Simulation summary

vdW-DF3-opt1 run on MgIn2ZrN4 (Pmm2) (remark: doubtful: it includes the strain energy of another functional's geometry) finished: ΔEf = -0.7 eV/atom
DFT-HSE06 run on tetragonal AlRhIrTi (I-4m2) finished: ΔEf = -1.2 eV/atom
DFT-HSE06 run on Mg3CdO4 (Pmmm) finished: computed direct gap Eg,dir = 4.374 eV
PET-OMAD-S (machine-learned potential) run on Sc3Cu2Hg (P4/mmm) finished: ΔEf = -0.4 eV/atom
OFR2 run on tetragonal AlNi5Co (I4mm) finished: electronic density of states near the Fermi level (within about 0.2 eV) = 1.137 states/eV per atom, spin polarization around the Fermi energy = -65.63 %, maximum atom-resolved spin moment = 1.784 μ_B
PET-OMat-S (machine-learned potential) run on FeNi4Cu2 (C2/m) (remark: without LO-TO splitting) finished: highest Γ-point phonon frequency = 277 cm-1
DFT-r2SCAN run on tetragonal Mg4HgS5 (I-4), +4.5% uniaxial strain along [110], other dimensions held finished: effective mass of electrons = 0.31 m_0
DFT-PBEsol run on orthorhombic PdIrLa (Imma), +3% biaxial strain in the (001) plane finished: cell volume per atom = 19 Å3/atom
DFT-HSE06 run on monoclinic GaCuBeSe3 (Cc) finished: computed band gap Eg = 2.2 eV
SOGGA run on rhombohedral FeTiO3 (R-3c) (remark: not the ground state) finished: ΔEf = -1.9 eV/atom; vs measured: FeTiO3 (ilmenite, R-3): formation enthalpy -1236.6 kJ/mol (298.15 K)
rev-vdW-DF2 run on monoclinic SnWZrS6 (Cm) finished: cell volume per atom = 21 Å3/atom
rev-vdW-DF2 run on monoclinic ZrSeTe (Cm) finished: electronic density of states near the Fermi level (within about 0.4 eV) = 0.246 states/eV per atom, ΔE vs. P21/m order = -4.946 meV per atom
DFT-HSE06 run on perovskite potassium zinc fluoride finished: computed direct gap Eg,dir = 8.023 eV
optB88-vdW run on tetragonal cesium superoxide finished: mean magnitude of the group velocity on the Fermi surface = 0.957 10⁵ m/s
TPSS run on hexagonal MnMg6As2 (P-62m), -0.75% uniaxial strain along [0001] finished: total magnetic moment per atom = 0.4 μB per atom
DFT-HSE06 run on Sc2Ni4SiGeC2 (Amm2) finished: cell volume per atom = 12 Å3/atom